Task: estimate the DFT-PBEsol result for the (10-10) surface of BaPd2Au (space group R-3m) (8.0 Å film).
Answer: work function 3.76 eV